{"compound": "splitting of SiF₃N(CH₃)₂* into N(CH₃)₂* + SiF₃* on the mixed cobalt/silicon-terminated CoSi₂(110) surface", "method": "rev-vdW-DF2", "remark": "a lower path, on which other bonds change too, may exist", "N-Si separation at the saddle point for the dissociating bond [Å]": 1.91, "ν‡ (magnitude of the imaginary frequency, fixed slab) [1/cm]": 92, "net adsorbate charge at the transition state from Bader analysis [e]": -0.37, "change in forward activation energy on including zero-point energy [eV]": -0.03}
{"compound": "N(CH₃)₂* + SiBr₂* formation from SiBr₂N(CH₃)₂* on the (210) plane of HfSi with a terminating Si layer (unit cell edges b < c < a)", "method": "rev-vdW-DF2", "remark": "the barrier may be far too high, as the path may not begin at the reactant's lowest pose", "N-Si separation at the saddle point for the dissociating bond [Å]": 2.65, "ν‡ (magnitude of the imaginary frequency, fixed slab) [1/cm]": 147, "net adsorbate charge at the transition state from Bader analysis [e]": -1.04, "change in forward activation energy on including zero-point energy [eV]": -0.04}
{"compound": "reaction SiH3N(CH3)2* → N(CH3)2* + SiH3* on Si-terminated PtSi(011) (axes b < a < c) precovered with 3.8 CH2CHCH2 per nm²", "system": "1.58 nm² cell", "method": "rev-vdW-DF2", "N-Si separation at the saddle point for the dissociating bond [Å]": 1.99, "ν‡ (magnitude of the imaginary frequency, fixed slab) [1/cm]": 221, "net adsorbate charge at the transition state from Bader analysis [e]": -0.22, "change in forward activation energy on including zero-point energy [eV]": 0.04}